DFT results

Q: What does GGA-PBE give for trigonal NbMoCN (P3m1)?
A: The elastic constant C13 is 173.7 GPa, the elastic constant C33 is 743.3 GPa, the elastic constant C44 is 248.0 GPa, the Poisson's ratio (Hill average) is 0.241, the longitudinal speed of sound in a polycrystal is 8.350 km/s and the transverse speed of sound in a polycrystal is 4.876 km/s.

Task: estimate the optB88-vdW result for trigonal ordered WSe1.25Te0.75 (P3m1).
Answer: elastic constant C13 11.25 GPa, elastic constant C33 45.09 GPa, elastic constant C44 12.50 GPa and Poisson's ratio (Hill average) 0.226

Task: estimate the GGA-PBE result for trigonal AuCuSn2 (P-3m1).
Answer: elastic constant C13 51.98 GPa, elastic constant C33 141.4 GPa and elastic constant C44 35.07 GPa

Q: What does GGA-PBEsol give for hexagonal Ca3S2Se (P-6m2)?
A: The elastic constant C13 is 30.03 GPa, the elastic constant C33 is 123.0 GPa, the elastic constant C44 is 33.82 GPa, the Poisson's ratio (Hill average) is 0.244, the longitudinal speed of sound in a polycrystal is 5.793 km/s and the transverse speed of sound in a polycrystal is 3.369 km/s.